First-principles data

MACE-MPA-0 (machine-learned potential) gives the (100) surface of BiTeS2O (space group P4/nmm) (11.8 Å film) a surface energy of 0.24 J/m2. PBEsol predicts that MoPd7 (space group I4/mmm) has a lowest optical phonon at the zone centre (negative if imaginary) of 109.7 cm⁻¹. HSE12s predicts that tetragonal LaAuO(101) (space group P4/nmm) (14.1 Å film) has a calculated smallest direct gap of 0.858 eV. LDA predicts that Ruddlesden-Popper Ba2ZrO4 (space group I4/mmm) has a calculated widest gap near the Fermi level of 2.965 eV and a calculated gap between filled and empty levels of 2.965 eV. r2SCAN predicts that Cl_O (site 3 of 3) in tetragonal KBa3Nb4O12 (space group P4/mmm) (1 in 24) has a lattice constant a of 5.851 Å, a lattice constant c of 8.151 Å, a mean distance from the doped site to its 2 nearest neighbours of 2.331 Å and a change in volume per atom of 3.006 %. PBEsol predicts that tetragonal GaAl4N5(100) (space group I-4) (13.9 Å film) has an ionization energy of 5.71 eV. HSE06 gives monoclinic Rb3Tl3Cl2Br4 (space group Cm) a volume of 38.7 Å³/atom. PBEsol gives BaPt2Al2 (space group I4/mmm) a density of states within about 0.2 eV of the Fermi level of 0.483 states/eV per atom. MS2 gives v_Pb⁰ (next to 3 S and 3 Se) in monoclinic Mg2Pb3S4Se (space group C2/m) (30-atom cell, from the pure elements) (remark: doubtful: it includes the strain energy of another functional's geometry) a defect formation energy of 1.86 eV. HSE06 gives Nb_Mg (4-fold site) in orthorhombic magnesium orthosilicate (Mg2SiO4) (space group Cmc2_1) (1 in 12) a lattice constant a of 2.767 Å, a lattice constant b of 9.498 Å, a lattice constant c of 9.423 Å and a change in volume per atom of 2.318 %. HLE16 predicts that v_Ge⁰ (site 2 of 3) in rhombohedral Sn3Si4Ge7 (space group R3) (28-atom cell) (remark: doubtful: the moment doesn't fit the electron count, so bands are partly filled on this k-mesh) has a net spin moment of the cell of 0.897 μB and a largest spin moment on one atom of 0.330 μB. r2SCAN gives Zn_Fe in tetragonal FePt3 (space group P4/mmm) (1 in 8) a density of states within about 0.4 eV of the Fermi level of 0.693 states/eV per atom, a spin polarisation near the Fermi level of -0.52 %, a net spin moment of the cell of 5.019 μB and a largest spin moment on one atom of 3.542 μB. r2SCAN+SOC predicts that In_Ag in tetragonal BaLa3Ag4 (space group P4/mmm) (1 in 16) has a density of states within about 0.4 eV of the Fermi level of 0.861 states/eV per atom. BEEF-vdW gives La2Ir2Cu (space group Immm) a density of states within about 0.2 eV of the Fermi level of 0.611 states/eV per atom. r2SCAN gives tetragonal Ti2Mn2NiRuAl2 (space group P-4m2) a net moment of 0.47 μB/atom. HISS+SOC predicts that rhombohedral Ir2CuAl4 (space group R-3m) has a calculated band gap of 0.00 eV. HSE06 gives orthorhombic MgY2(001) (space group Cmcm) (13.5 Å film) a calculated band gap of 0.00 eV. LDA predicts that tetragonal Nb5Ir4Pd(110) (space group P4/mmm) (4.0 Å film) (remark: doubtful: it includes the strain energy of another functional's geometry) has a surface energy of 3.15 J/m2. LDA gives monoclinic Al6PAs5(010) (space group Cm) (18.0 Å film) an ionization energy of 5.57 eV. r2SCAN+SOC gives the (10-10) surface of Sc3Ru3BP2 (space group P-62m) (11.3 Å film) (remark: doubtful: it includes the strain energy of another functional's geometry) a surface energy of 2.18 J/m2. ωB97X gives RbCrI3 (space group P-1) a largest spin moment on one atom of 3.672 μB. HSE06 predicts that orthorhombic La2Ir2Ni(100) (space group Immm) (4.3 Å film) has a density of states within about 0.2 eV of the Fermi level of 0.573 states/eV per atom. r2SCAN predicts that F_i⁰ in monoclinic YScGa2N4 (space group P2/m) (32-atom cell, from the pure elements) has a defect formation energy of -0.58 eV. SCAN gives trigonal Sc6SnPbS (space group P3m1) (remark: doubtful: it includes the strain energy of another functional's geometry) an energy of formation of -0.81 eV/atom.